| compound | space group | system | functional | result |
|---|---|---|---|---|
| Ti4WGe3 | I4/mcm | - | GGA-PBEsol | density of states within about 0.4 eV of the Fermi energy 0.764 states/eV per atom; Hill shear modulus 84.09 GPa; Young's modulus (Voigt–Reuss–Hill average) 215.9 GPa; single-crystal elastic constant C11 329.7 GPa; single-crystal elastic constant C12 109.7 GPa; single-crystal elastic constant C13 76.83 GPa |
| Heusler FeCo2Ge | Fm-3m | Bi substituting for Co, 1 in 16 | r2SCAN+rVV10 | density of states within about 0.4 eV of the Fermi energy 0.433 states/eV per atom; electron spin polarization in an energy window around E$_F$ -33.78 %; total spin magnetic moment of the cell 47.79 Bohr magnetons; largest single-site spin moment (m$_{max}$) 3.175 Bohr magnetons |
| Ag$_6$InSb | P$\bar{6}$m2 | - | r²SCAN | density of states within about 0.4 eV of the Fermi energy 0.279 states/eV per atom |
| Ca2IrNi4Sb3 | C222 | As substituting for Sb (4-fold site), 1 in 9 | LDA | density of states within about 0.4 eV of the Fermi energy 0.850 states/eV per atom |
| TaWN | P31m | carbon dopant on a nitrogen site (site 2 of 2), 1 out of 9 | HSEsol | density of states within about 0.4 eV of the Fermi energy 0.348 states/eV per atom |
| Nb$_5$Si$_3$ | Fmmm | magnesium dopant on a niobium site (11-fold site), 1 out of 20 | GGA-PBEsol | density of states within about 0.4 eV of the Fermi energy 0.399 states/eV per atom |
| CaCu$_6$Si$_2$ | P4/mmm | antimony dopant on a silicon site, 1 out of 8 | r2SCAN+SOC | density of states within about 0.4 eV of the Fermi energy 0.275 states/eV per atom |
| Zr$_4$NiSn | P4/mcc | - | mBEEF | density of states within about 0.4 eV of the Fermi energy 1.164 states/eV per atom |
| Zr4InN3 | P63/mmc | - | HSE | density of states within about 0.4 eV of the Fermi energy 0.223 states/eV per atom |
| MgHf$_4$Zr$_5$ | P4/mmm | - | SG4 | density of states within about 0.4 eV of the Fermi energy 1.288 states/eV per atom |
| Ta2N | P-31m | Co substituting for Ta, 1 in 18 | HSE | density of states within about 0.4 eV of the Fermi energy 0.258 states/eV per atom; electron spin polarization in an energy window around E$_F$ -2.94 %; total spin magnetic moment of the cell 2.752 Bohr magnetons; largest single-site spin moment (m$_{max}$) 2.308 Bohr magnetons |
| TaMo3Ge7Si | Pm | neutral Mo-on-Ge antisite (next to 4 Ge, 3 Mo and 1 Ta), 24-atom cell | r2SCAN+SOC | density of states within about 0.4 eV of the Fermi energy 0.251 states/eV per atom |